Computed values

## Re at the Σ11 (332)[11̄0] STGB in bcc Mo, 1 solute atom per 0.93 nm²
PBEsol results
remark: only its sign in r2SCAN was checked against measurements
ΔW_sep per solute atom (Rice-Wang), solute at the most stable site of either fracture surface, negative for embrittlement: 0.40 eV

## C at the Ir(111)/3C-SiC(111) coincidence interface with Si-terminated SiC, Γ = 1/0.77 atoms/nm², 4:3 interface supercell, twisted by 30°, SiC lattice strained 1.9% and 1.9%
PBEsol results
remark: the same calculation in r2SCAN missed its lab check; an idealized interface, with no sites tried inside the SiC; the conductor would break within itself first
Rice-Wang change in work of separation per solute atom, solute on the Ir fracture surface (negative if embrittling): -1.61 eV

## Mn substituting for Cu at the (211) twin boundary in θ-CuAl2, one solute atom per 0.74 nm²
r²SCAN results
remark: not checked against measurements
ΔW_sep per solute atom (Rice-Wang), solute at the most stable site of either fracture surface, negative for embrittlement: 0.02 eV
segregation-induced change in ideal work of fracture per unit area, solute at its most stable site on either fracture surface: 0.00 J m⁻²
free-surface segregation energy ΔE_seg^FS in CuAl₂, relative to the solute on a substitutional bulk site, for the most stable site on either fracture surface (negative = segregation favored): -0.22 eV

## Al at the coincidence-site interface joining Cu(001) to TiN(001), Γ = 1/0.83 atoms/nm², 13:9 interface supercell, twisted by 33.7°, TiN lattice strained 1.5% and 1.5%
PBEsol results
remark: the same calculation in r2SCAN missed its lab check; an idealized interface, with no sites tried inside the TiN
Rice-Wang change in work of separation per solute atom, solute on the Cu fracture surface (negative if embrittling): 0.10 eV

## WSi₂ (C11b), (112)[11̄0] symmetric tilt GB, Al on W site, 1 solute atom per 0.82 nm²
RPBE results
remark: not checked against measurements
ΔW_sep per solute atom (Rice-Wang), solute at the most stable site of either fracture surface, negative for embrittlement: -1.52 eV

## fcc Cu symmetric tilt Σ5 (310)/[001] GB with Au solute, 1 solute atom per 0.81 nm²
RPBE results
remark: only its sign in r2SCAN was checked against measurements
ΔW_sep per solute atom (Rice-Wang), solute at the most stable site of either fracture surface, negative for embrittlement: -0.06 eV

## Al substituting for Ni at the Σ5 (210)[001] symmetric tilt grain boundary in fluorite NiSi₂, 1 solute atom per 1.30 nm²
PBEsol results
remark: not checked against measurements; the fracture surfaces are metastable; the cut leaves faces that lie above the crystal's plain ones
ΔW_sep per solute atom (Rice-Wang), solute at the most stable site of either fracture surface, negative for embrittlement: -0.98 eV

## interstitially dissolved C at the (101) twin boundary in NiSi of MnP type, 1 solute atom per 1.01 nm²
RPBE results
remark: not checked against measurements; the fracture surfaces are metastable
effect of solute on work of separation, per solute atom, Rice-Wang (positive = cohesion-enhancing, negative = embrittling), without solute rearrangement to other surface sites: -0.93 eV

## Cl on the Si site at the coincidence interface between B20 CoSi(001) and N-terminated TiN(111), Γ = 1/1.15 atoms/nm², 6:15 interface supercell, twisted by 0°, TiN lattice strained 1.5% and -2.4%
r²SCAN results
remark: this method missed its lab check; an idealized interface, with no sites tried inside the TiN; the host has moments that may be an artifact; the interface was relaxed in a higher electronic state
Rice-Wang embrittlement energy per solute atom, signed negative for embrittlers and positive for cohesion enhancers, solute ending up on the TiN fracture surface: -2.10 eV
ΔW_sep (solute on the TiN fracture surface): -0.29 J m⁻²

## H-segregated Cu(111)/Ru(0001) coincidence interface, 0.72 nm² of interface per solute atom, supercell with 13:12 surface cells, rotation angle 16.1°, in-plane strains in Ru of -2.7% and -2.7%
RPBE results
remark: the same calculation in r2SCAN missed its lab check; an idealized interface, with no sites tried inside the Ru; the conductor would break within itself first
Rice-Wang change in work of separation per solute atom, solute on the Ru fracture surface (negative if embrittling): -0.60 eV

## fcc Rh symmetric tilt Σ5 (310)/[001] GB with Cl solute, 1 solute atom per 0.91 nm²
r²SCAN results
remark: only its sign was checked against measurements
effect of solute on work of separation, per solute atom, Rice-Wang (positive = cohesion-enhancing, negative = embrittling), without solute rearrangement to other surface sites: -3.67 eV
W_sep(segregated) − W_sep(clean), as-cleaved solute position: -0.64 J m⁻²

## interstitial H at the coincidence interface of tetragonal MoSi2(110) with Si-terminated 3C-SiC(111), one solute atom per 0.71 nm², matched at 4:9 surface cells, rotated by 0.1°, SiC strained by -2% and -2.3%
PBEsol results
remark: the same calculation in r2SCAN missed its lab check; an idealized interface, with no sites tried inside the SiC
Rice-Wang embrittlement energy per solute atom, signed negative for embrittlers and positive for cohesion enhancers, solute ending up on the MoSi₂ fracture surface: -0.15 eV

## substitutional Cu at the Al site of the Σ5 (310)[001] symmetric tilt grain boundary in CsCl-type NiAl, 1 solute atom per 0.78 nm²
RPBE results
remark: not checked against measurements
effect of solute on work of separation, per solute atom, Rice-Wang (positive = cohesion-enhancing, negative = embrittling), without solute rearrangement to other surface sites: 0.47 eV

## fcc Ag symmetric tilt Σ5 (210)/[001] GB with Te solute, 1 solute atom per 0.75 nm²
r²SCAN results
remark: only its sign was checked against measurements
ΔW_sep per solute atom (Rice-Wang), solute at the most stable site of either fracture surface, negative for embrittlement: -1.25 eV
segregation-induced change in ideal work of fracture per unit area, solute at its most stable site on either fracture surface: -0.27 J m⁻²

## Al substituting for Co at the coincidence interface of Si-terminated CoSi2(111) with Ru(0001), 0.86 nm² of interface per solute atom, supercell with 7:13 surface cells, rotation angle 5.2°, in-plane strains in Ru of 2% and 2%
PBEsol results
remark: the same calculation in r2SCAN missed its lab check; an idealized interface, with no sites tried inside the Ru; the conductor would break within itself first
Rice-Wang change in work of separation per solute atom, solute on the Ru fracture surface (negative if embrittling): 0.50 eV

## Cd at the (10-12)[1-210] symmetric tilt grain boundary in hcp Ti, one solute atom per 0.81 nm²
PBEsol results
remark: only its sign in r2SCAN was checked against measurements; the host has moments that may be an artifact
ΔW_sep per solute atom (Rice-Wang), solute at the most stable site of either fracture surface, negative for embrittlement: -0.79 eV